Calculations on the (100) surface of ZrGeO4 (I-4m2) (3.8 Å film) with DFT (PBEsol) yield a ⟨dNN⟩ of 1.871 Å, a distance between the top and bottom atomic planes of the slab of 3.075 Å and a shortest interatomic distance d_min of 1.815 Å.
With DFT (PBEsol), we obtain for the (112̄0) RbLaS₂ surface (R3̄m) (thickness t = 8.5 Å) a ⟨dNN⟩ of 2.875 Å, a distance between the top and bottom atomic planes of the slab of 6.565 Å and a shortest interatomic distance d_min of 2.709 Å.
With DFT (PBE), we obtain for the (112̄0) NaBiTe₂ surface (R3̄m) (thickness t = 6.8 Å) a ⟨dNN⟩ of 3.126 Å, a distance between the top and bottom atomic planes of the slab of 4.598 Å and a shortest interatomic distance d_min of 3.030 Å.
With DFT (PBE), we obtain for the (110) WGeSi surface (I4mm) (thickness t = 4.6 Å) a ⟨dNN⟩ of 2.541 Å, a distance between the top and bottom atomic planes of the slab of 3.030 Å and a shortest interatomic distance d_min of 2.487 Å.